{"formula": "(10-10) surface of β-phase Si3N4, originally clean, then O-substituted (2 N replaced by 3 O, 6.0 per nm²)", "case": "recoil ejection of Si from the surface, Si sitting 2.42 Å below the top atom, 4-fold coordinated to substrate O, kicked straight out along the normal, lateral cell area 1.32 nm², 0 K", "xc": "r2SCAN molecular dynamics", "remark": "not checked against measurements", "outward kinetic energy left to the Si once it has escaped (estimated after a recoil of 26.19 eV) [eV]": 0.16, "outward kinetic energy left to the Si once it has escaped (estimated after a recoil of 29.26 eV) [eV]": 4.72}